Simulation summary

| formula | symmetry | theory | electronic permittivity by r2SCAN |
|---|---|---|---|
| B₄H₂N₄O₇Si₄ | Pm | r2SCAN | 2.40 |
| CsNbOF4 | C2 | r2SCAN | 2.54 |